DFT results

CoPd₅ScTi (P4/mmm) | r²SCAN | volume per atom: 14.8 Å3/atom
BeMgO₃Zn (Pbca) | r²SCAN | volume per atom: 9.8 Å3/atom